PBEsol on r2SCAN+rVV10 geometries predicts that perovskite SrHfO3:Bi,Na (1 Bi_Sr + 1 Na_Sr per 8 f.u.) (lowest arrangement found, stress-free, space group P1, pseudocubic axes a ≤ b ≤ c) (remark: not checked against measurements; functionals give different space groups) has a mean Sr Born charge Z* parallel to a of 2.49 e, a site-averaged b-axis Born effective charge of strontium of 2.55 e, a mean Z*cc(Sr) of 2.54 e, a mean Bi Born charge Z* parallel to a of 4.72 e, a site-averaged b-axis Born effective charge of bismuth of 3.92 e and a mean Z*cc(Bi) of 4.22 e.